Simulation summary

Formula  Symmetry  Functional  Bulk modulus [GPa]
Ca2TiReO6  P21/c  r2SCAN  194
cubic Pa6GaSi  Fm-3m  r2SCAN  110